Simulation summary

an O vacancy near the interface of amorphous SiO2 on monolayer MoS2, 4.5 Å into the amorphous SiO2 from interface 1, total charge 0, reaction: Si-Si + a free H atom → Si• + H-Si, or a bridge of H | HSE06+D3(BJ) (remark: one path at one site in one model; may include a change elsewhere in the stack; the start is hardly a minimum; not checked against measurements) | forward barrier 0.00 eV | reaction energy (final less initial state) -0.76 eV